Computed values

DFT-r2SCAN run on PdPtSi2 in P21/m, #11, neutral platinum-site vacancy, 32-atom cell finished: density of states within about 0.4 eV of the Fermi level = 0.250 states/eV per atom
DFT-PBEsol run on MgHfZrAg, (110) film, about 9 Å thick finished: work function = 3.84 eV